At the DFT-r2SCAN level, a niobium-on-indium substitution (Nb_{In}) (site 2 of 2) in Ti2In5 [#127] (5% Nb doping) shows a length of lattice vector a of 10.01 Å, a lattice constant c of 2.988 Å, an average distance from the dopant site to its 10 nearest neighbors of 2.957 Å and a per-atom volume change ΔV/V0 of -0.374 %.

According to DFT-r2SCAN, W substituting for V in AlB2-type VB2 [P6/mmm] (1 in 8) has a length of lattice vector a of 2.998 Å, a lattice constant c of 3.040 Å, an average distance from the dopant site to its 12 nearest neighbors of 2.330 Å and a per-atom volume change ΔV/V0 of 1.750 %.

According to DFT-r2SCAN, Cl substituting for O (next to 1 Bi and 2 Ga) in GaBiO4 [Cmmm] (1 in 16) has a length of lattice vector a of 6.864 Å, a unit cell dimension b of 6.632 Å, a lattice constant c of 3.304 Å and a per-atom volume change ΔV/V0 of 5.991 %.

According to r²SCAN+rVV10, an oxygen-on-sulfur substitution (O_{S}) (4-fold site) in SnZnS2 [#186] (6.25% O doping) has a length of lattice vector a of 3.786 Å, a lattice constant c of 14.60 Å, an average distance from the dopant site to its 4 nearest neighbors of 2.242 Å and a per-atom volume change ΔV/V0 of -2.698 %.

At the DFT-r2SCAN level, an arsenic-on-phosphorus substitution (As_{P}) (site 2 of 3) in tetragonal Zn3P2 (1 in every 16 substituted) shows a length of lattice vector a of 8.052 Å, a lattice constant c of 11.35 Å, an average distance from the dopant site to its 4 nearest neighbors of 2.410 Å and a per-atom volume change ΔV/V0 of 0.624 %.

At the DFT-r2SCAN level, a selenium-on-oxygen substitution (Se_{O}) (site 1 of 3) in gamma-Ti3O5 [#15] (1 in every 20 substituted) shows a length of lattice vector a of 10.07 Å, a unit cell dimension b of 5.180 Å, a lattice constant c of 7.390 Å, an average distance from the dopant site to its 4 nearest neighbors of 2.418 Å and a per-atom volume change ΔV/V0 of 4.865 %.

According to DFT-PBEsol, K2NaIrBr6 [#12] has a length of lattice vector a of 12.52 Å, a unit cell dimension b of 7.233 Å, a lattice constant c of 7.067 Å, a D_calc of 4.010 g/cm³, a ⟨dNN⟩ of 2.699 Å and an average bond length from K to its 9 closest atoms of 3.532 Å.

According to DFT-PBEsol, a chlorine-on-tellurium substitution (Cl_{Te}) (site 1 of 6) in Mg2HgZn3Te6 [#156] (1 in every 18 substituted) has a length of lattice vector a of 4.470 Å, a lattice constant c of 21.54 Å, an average distance from the dopant site to its 4 nearest neighbors of 2.922 Å and a per-atom volume change ΔV/V0 of 1.007 %.

At the DFT-r2SCAN level, an antimony-on-vanadium substitution (Sb_{V}) in MgV2O4 [#141] (1 in every 8 substituted) shows a length of lattice vector a of 5.974 Å, a lattice constant c of 8.554 Å, an average distance from the dopant site to its 6 nearest neighbors of 2.001 Å and a per-atom volume change ΔV/V0 of 3.703 %.

According to DFT-r2SCAN, La2PtPdP2 [#38] has a length of lattice vector a of 8.136 Å, a unit cell dimension b of 4.246 Å, a lattice constant c of 7.346 Å, a D_calc of 8.392 g/cm³, a ⟨dNN⟩ of 2.692 Å and an average bond length from P to its 3 closest atoms of 2.450 Å.

At the DFT-r2SCAN level, a cadmium-on-indium substitution (Cd_{In}) in In2MnTeO8 [#65] (1 in every 4 substituted) shows a length of lattice vector a of 6.609 Å, a unit cell dimension b of 6.938 Å, a lattice constant c of 6.180 Å, an average distance from the dopant site to its 6 nearest neighbors of 2.201 Å and a per-atom volume change ΔV/V0 of 0.884 %.

At the DFT-r2SCAN level, MgCd2HgSe4 [Pmm2] shows a length of lattice vector a of 4.321 Å, a unit cell dimension b of 8.608 Å and a lattice constant c of 6.101 Å.

According to DFT-r2SCAN, Pb5Sn2Se7 [#71] has a length of lattice vector a of 4.337 Å, a unit cell dimension b of 6.137 Å and a lattice constant c of 30.37 Å.

According to HSE06+D3, SnPt3S8 [P2/m] has a length of lattice vector a of 5.524 Å, a unit cell dimension b of 3.557 Å, a lattice constant c of 12.27 Å, a D_calc of 6.614 g/cm³, a ⟨dNN⟩ of 2.384 Å and a β angle of the conventional unit cell of 90.31 degrees.

According to DFT-r2SCAN, BaCaTe4 [#125] has a length of lattice vector a of 7.047 Å and a lattice constant c of 8.547 Å.

At the DFT-r2SCAN level, a zinc-on-silver substitution (Zn_{Ag}) in Zr2AuAg [#139] (1 in every 8 substituted) shows a length of lattice vector a of 4.281 Å, a lattice constant c of 8.460 Å, an average distance from the dopant site to its 12 nearest neighbors of 2.991 Å and a per-atom volume change ΔV/V0 of -0.368 %.